Formula; System; Method; Remark; E_rel of the initial state (ref. charge-neutral passivated site alone and free H2O) [eV]
Si dangling-bond defect (nearest neighbors: two O, one Si) near the Si0.75Ge0.25(110)/SiO2 interface with the Si0.75Ge0.25 epitaxially strained to Si; 1.4 Å into the amorphous SiO2 from interface 1, total charge 0, reaction: Si-F + H2O → Si-OH + HF; RPBE; "one path at one site in one model; an end point may not be fully relaxed; the reactants have a lower arrangement; not checked against measurements"; 1.24